Computed values

Task: estimate the EAM (force field) result for Zr$_2$FePt$_3$ [R-3m] (under +1.8% shear between [0001] and [1-100]).
Answer: energy relative to the unstrained cell 0.845 meV/atom and shear stress 0.918 GPa